When an O atom (bonded to 2 In and 2 Zn at 1.98 to 2.23 Å) in am-InGaZnO4 (quenched sample no. 6, free of defects) is calculated with r²SCAN with semicore states (remark: such values missed their lab check; a learned potential made the glass), the nuclear quadrupole coupling constant C_Q of ¹⁷O is -1.84 MHz.